Computed values

## amorphous Ga40Sn34Zn26 oxide
r2SCAN with HSE06's shift results
remark: a learned potential made the glass
refractive index (633 nm): 1.987

## melt-quenched amorphous 49.3B₂O₃·50.7BaO
r2SCAN+rVV10 results
remark: a learned potential made the glass
average bond length: 2.211 Å
ΔE_form: -2.83 eV atom⁻¹

## melt-quenched amorphous 36.1Ta₂O₅·34SiO₂·29.9SrO
r2SCAN with HSE06's shift results
remark: a learned potential made the glass
calculated E_Tauc: 4.99 eV
refractive index (633 nm): 1.881

## amorphous Si22Ge15Se39Te24
r2SCAN with HSE06's shift results
remark: a learned potential made the glass; this method failed a lab check: Tauc gap, between like materials
calculated E_Tauc: 1.39 eV

## a-Fe₄₂Co₃₇B₂₁
DFT-r2SCAN results
remark: a learned potential made the glass
density (d): 7.776 g/cm3
mean coordination number (MCN): 12.2
average bond length: 2.438 Å
ΔE_form: -0.00225 eV atom⁻¹

## melt-quenched amorphous Hf₀.₄₇La₀.₂₈Al₀.₂₅O₀.₉₆N₀.₅₁₇
DFT-r2SCAN results
remark: a learned potential made the glass
static relative permittivity: 21.9

## melt-quenched amorphous Ge₁₇As₃₇Sb₁₅Te₃₁
r2SCAN with HSE06's shift results
remark: a learned potential made the glass; this method failed a lab check: Tauc gap, between like materials
calculated E_Tauc: 0.571 eV

## melt-quenched amorphous Ge₉Si₁₀As₂₇Se₅₄
r2SCAN with HSE06's shift results
remark: a learned potential made the glass; this method failed a lab check: Tauc gap, between like materials
calculated E_Tauc: 1.69 eV

## amorphous Ge21Sn12Se67
r2SCAN with HSE06's shift results
remark: a learned potential made the glass
refractive index (1550 nm): 2.586

## amorphous Al82Ti13Ta5 oxide
DFT-r2SCAN results
remark: a learned potential made the glass
static relative permittivity: 11.2

## melt-quenched amorphous Si₀.₇₁Al₀.₂₉O₁.₁₇₂N₀.₄₅₆
r2SCAN with HSE06's shift results
remark: a learned potential made the glass
calculated E_Tauc: 5.65 eV
refractive index (633 nm): 1.683

## amorphous Nb52Ti48 oxide
r2SCAN+rVV10 results
remark: a learned potential made the glass
density (d): 4.234 g/cm3
elastic modulus: 89.4 GPa
average coordination number of the cations: 5.61
average bond length: 1.946 Å
ΔE_form: -3.04 eV atom⁻¹